Computed values

Calculations on Si replacing As (SiAs) in ZB gallium monoarsenide with r²SCAN with HSE06 band edges (remark: this method missed its lab check) yield a highest thermodynamically stable charge state of 0.00 e and a lowest stable net charge of -1 e.
With hybrid DFT (HSE06), we obtain for interstitial Mn (Mn_i) in rutile titanium(IV) oxide [P42/mnm] (remark: a lower state may be missing; a charge may not be stable; a further charge may be stable; this method missed its lab check) a highest thermodynamically stable charge state of 7 e.
Calculations on C replacing N (CN) in hexagonal gallium mononitride with r²SCAN with HSE06 band edges (remark: this method missed its lab check) yield a highest thermodynamically stable charge state of 0.00 e and a lowest stable net charge of -1 e.
With r²SCAN with HSE06 band edges, we obtain for Ga on Zr's site in ZrO2 [Pca21] (remark: a further charge may be stable; this method missed its lab check) a highest thermodynamically stable charge state of 1 e and a lowest stable net charge of -1 e.
With hybrid DFT (HSE06), we obtain for interstitial F (F_i) in lead zirconate titanate 50/50 [R3m] (remark: a lower state may be missing; the guest may have taken a host atom's site; a further charge may be stable; this method missed its lab check) a highest thermodynamically stable charge state of 1 e.
Calculations on interstitial As (As_i) in Al7BN8 [Cm] (chemically ordered alloy) with hybrid DFT (HSE06) (remark: a lower state may be missing; a further charge may be stable; this method missed its lab check) yield a highest thermodynamically stable charge state of 3 e.
Calculations on Br replacing O (BrO) in α-gallium sesquioxide [R-3c] with DD-RSH-CAM (remark: this method missed its lab check) yield a highest thermodynamically stable charge state of 1 e and a lowest stable net charge of 0.00 e.
Calculations on interstitial C in wurtzite AlN [P63mc] with DD-RSH-CAM (remark: a lower state may be missing; this method missed its lab check) yield a highest thermodynamically stable charge state of 4 e and a lowest stable net charge of -2 e.
Calculations on Re replacing La (ReLa) in hexagonal lanthanum sesquioxide [P-3m1] with r²SCAN with HSE06 band edges (remark: a further charge may be stable) yield a highest thermodynamically stable charge state of 4 e and a lowest stable net charge of -4 e.
Calculations on W_Hf point defect in suspended monolayer 1T-HfSe2 with dielectric-dependent range-separated hybrid r²SCAN (remark: a charge is only barely stable) yield a q_max (stable charge states) of 2 e and a lower end of the range of stable charges of -1 e.
With DD-RSH-CAM, we obtain for interstitial Na (Na_i) in 2H-molybdenum(IV) selenide (remark: a lower state may be missing; this method missed its lab check) a highest thermodynamically stable charge state of 1 e and a lowest stable net charge of 0.00 e.
Calculations on interstitial C (C_i) in zincblende aluminium antimonide with r²SCAN+rVV10 with HSE06 band edges (remark: a lower state may be missing) yield a highest thermodynamically stable charge state of 1 e and a lowest stable net charge of -2 e.
With r²SCAN+rVV10 with HSE06 band edges, we obtain for Nb replacing W (NbW) in 2H-tungsten(IV) sulfide (remark: a further charge may be stable; this method missed its lab check) a highest thermodynamically stable charge state of 0.00 e and a lowest stable net charge of -1 e.
With DD-RSH-CAM, we obtain for Cr replacing Al (CrAl) in ScAl7N8 [Cm] (chemically ordered alloy, 2a site, 4 N neighbors, mean bond length 1.91 Å) (remark: a charge may not be stable; this method missed its lab check) a highest thermodynamically stable charge state of 2 e.
Calculations on interstitial Cr (Cr_i) in beta-trisilicon tetranitride [P63/m] with hybrid DFT (HSE06) (remark: a lower state may be missing; this method missed its lab check) yield a highest thermodynamically stable charge state of 2 e and a lowest stable net charge of -3 e.
Calculations on In on Zr's site in ZrSiO4 [I41/amd] with DD-RSH-CAM (remark: a lower state may be missing; the carriers may be the host's own; a charge may not be stable; a further charge may be stable; this method missed its lab check) yield a highest thermodynamically stable charge state of 1 e.